{"formula": "Mo4Se3Te5", "sg": "Pm", "case": "Sb substituting for Se (site 1 of 3), 1 in 6", "xc": "vdW-DF-C09", "remark": "doubtful: it includes the strain energy of another functional's geometry", "substitution energy [eV]": 1.71}